ZrSn2PtSe8 (P2/m) | PBE0 | computed band gap: 1.61 eV
Pb3P2Se6 (P-3), +1% uniaxial strain along [1-100] | SCAN0 | computed band gap: 2.08 eV
MnFeCo3PtNi2 (P2/m), +3.6% biaxial strain in the (001) plane, other dimensions held | hybrid DFT (HSE06) | computed band gap: 0.00 eV
MgNa2I4 (Cmmm, orthorhombic) | DFT (r2SCAN) | computed band gap: 4.13 eV
USrO4 (R-3m) | DD-RSH-CAM | computed band gap: 4.71 eV
Ba3MoO6 (C2/m) | hybrid DFT (HSE06) | computed band gap: 3.37 eV
selenium trioxide (P-42_1c, tetragonal) | evGW0@r²SCAN | computed band gap: 5.94 eV
Pd2TiZrSi2 (P-4m2, tetragonal) | hybrid DFT (HSE06) | computed band gap: 1.07 eV
AlGaY2N4 (C2/m, monoclinic), at the lattice parameters of Y2ScAlN4 | DFT (r2SCAN) | computed band gap: 1.61 eV
GaCr (Fd-3m, cubic) | hybrid DFT (HSE06) | computed band gap: 0.00 eV
plutonium monoantimonide (P6_3/mmc, hexagonal) | hybrid DFT (HSE06) | computed band gap: 0.00 eV
PdCd (Pm-3m), on the lattice of PdIn | MVS | computed band gap: 0.00 eV
Sn2Ge3SSe4 (R3m, rhombohedral), biaxially strained by -1.2% in the (10-10) plane | hybrid DFT (HSE06) | computed band gap: 0.33 eV
PbNiNa2O4 (P2/m, monoclinic) | DFT (LDA) | computed band gap: 0.00 eV
Cu2BaP2 (P4/nmm, tetragonal), biaxially strained by +3% in the (001) plane | DFT (PBEsol) | computed band gap: 0.00 eV
Al6GaBN8 (P3m1, trigonal) | DD-r²SCANH | computed band gap: 5.81 eV